Calculated properties

At the RPBE level, the Ru-doped Σ5 (001) twist grain boundary of bcc Mo (1.01 at/nm² of solute) (remark: the same calculation in r2SCAN missed its lab check) shows a most negative segregation energy among the sites, from the most stable site in bulk Mo (negative = attractive) of -1.06 eV.